First-principles data

r2SCAN+rVV10 gives ordered PtBr0.5Cl0.5 in R3m a ΔH_f of -0.4 eV per atom. DFT (r2SCAN) gives AlTa2TiC2 in P6_3/mmc a ΔH_f of -0.8 eV per atom. DFT (r2SCAN) predicts that CaTa2Al4 in I4/mmm has a ΔH_f of -0.3 eV per atom. DFT (r2SCAN) gives W4VSi3 in I4/mcm a ΔH_f of -0.3 eV per atom. DFT (r2SCAN) predicts that AlAgAu2 in I4/mmm has a ΔH_f of -0.2 eV per atom. DFT (r2SCAN) gives InPd6Ti in P4/mmm a ΔH_f of -0.6 eV per atom. r2SCAN+rVV10 predicts that Hg3PbBr8 in C2/m has a ΔH_f of -0.6 eV per atom. DFT (r2SCAN) gives Na2CdSiO4 in I-4 a ΔH_f of -2.2 eV per atom. r2SCAN+rVV10 predicts that K2TbErSe4 in P2/m has a ΔH_f of -2.1 eV per atom. r2SCAN+rVV10 gives YCsGeCl6 in P312 a ΔH_f of -2.0 eV per atom. DFT (r2SCAN) predicts that InAu5Ba in R-3m has a ΔH_f of -0.5 eV per atom. DFT (r2SCAN) gives AuCoNb2 in P4/mmm a ΔH_f of -0.1 eV per atom. DFT (r2SCAN) predicts that Y3Ru4Al12 in P63/mmc has a ΔH_f of -0.7 eV per atom. DFT (r2SCAN) gives Mg4Ag3 in I4/mmm a ΔH_f of -0.2 eV per atom. r2SCAN+U predicts that AlCoF6 in P-1 has a ΔH_f of -3.0 eV per atom. r2SCAN+U gives MnLa2CaO6 in R-3 a ΔH_f of -3.2 eV per atom.